{"compound": "Hf substituted for one Ti atom 4.2 Å below the TiN(100) surface", "method": "rev-vdW-DF2", "perpendicular height of hafnium measured from the outermost atoms of the clean surface [Å]": -4.25, "distance of Hf from the ideal lattice position [Å]": 0.00, "minimum Hf–N interatomic distance [Å]": 2.15, "minimum Hf–Ti interatomic distance [Å]": 3.00, "net charge on hafnium (Bader partitioning) [e]": 1.98, "max. host atom displacement [Å]": 0.07}